Computed values

* WHfCSi (R3m): DFT (LDA) density of states within about 0.2 eV of the Fermi energy 0.401 states/eV per atom, average Fermi velocity 3.874 10⁵ m/s